formula, symmetry, case, functional, remark, result
Fe₃MnNi₃Pt, P4mm, "(110) surface, 3.7 Å thick", HSE06, -, calculated band gap 0.00 eV
HfNbCN, P4mm, "P substituting for N (site 1 of 4), 25% P", r2SCAN+D3(BJ)-ATM, -, density of states within about 0.4 eV of the Fermi level 0.325 states/eV per atom
AsLaNiRhSn, P4/nmm, "neutral B interstitial, 30-atom simulation cell", r²SCAN, -, density of states within about 0.4 eV of the Fermi level 0.555 states/eV per atom
O₈P₂ScV, C2/m, "neutral interstitial vanadium, 36-atom host supercell, chemical potentials taken from the elemental phases", GGA-PBEsol, -, formation energy 1.59 eV
Ca2ScSbO6, P21/c, "(010) surface, 5.6 Å film", HISS+SOC, -, calculated smallest direct gap 4.915 eV
AuBaGeZn₂, I4mm, "neutral vacant Zn site, 25-atom host supercell, chemical potentials taken from the elemental phases", PET-OMat-S (machine-learned potential), -, formation energy 0.68 eV
BaCa3Ge2, Pmc21, "(110) surface, 4.3 Å film", HSE12+SOC, -, calculated smallest direct gap 0.292 eV
TaNb3Co12, Im-3m, -, GGA-PBEsol, -, volume 11.5 Å³/atom
BSe₂Ta₂, R3̄m, "two-dimensional crystal, 3-layer", r2SCAN+D3(BJ), -, density of states within about 0.2 eV of the Fermi level 0.305 states/eV per atom
NbSn2Se5S, Cm, -, r2SCAN+D3(BJ)-ATM, -, volume 25.5 Å³/atom
AsB₂N, C2, -, LDA, -, calculated smallest direct gap 1.369 eV
B₂CV₆, R3̄, -, HSE06, -, density of states within about 0.4 eV of the Fermi level 0.509 states/eV per atom
FeOPdTe, P4/nmm, -, r²SCAN, doubtful: it relaxed to a cell whose proportions differ from the given one's by over 8%, volume 17.1 Å³/atom
TiV5Sn2, P-4m2, "neutral Sn vacancy, 32-atom cell", r²SCAN, -, mean outward shift of the defect site's first shell of neighbours -0.169 Å; largest shift of a host atom 0.952 Å
Ta2WN3, P-6m2, -, PET-OMat-S (machine-learned potential), -, bulk modulus 344 GPa
ReSeTe, -, "Sb substituting for Se (site 1 of 2) in a sheet, 1 in 12", HSE06, -, substitution energy 1.70 eV